First-principles data

Formula & System & Functional & Remark & Core-level Al 2p3/2 binding energy (from the vacuum level of the adsorbate-free surface, calibrated to one measured line) [eV] \\
\hline
amorphous Al2O3 with 7.2 OH per nm² & surface Al atom (bonded to 5 O, and to O of the adsorbate; 1.8 Å below the adsorbate-free surface's top heavy atom) beside intact adsorbed Ti(OMe)4, coverage 0.90 per nm² & HSE06 ΔSCF on r2SCAN+rVV10 geometries & its lab check passed, but had no case like this; one small patch, and a learned potential made the glass; the surface is metastable, as it has a lower form; its calibration, in a metal, may not carry over & 79.96 \\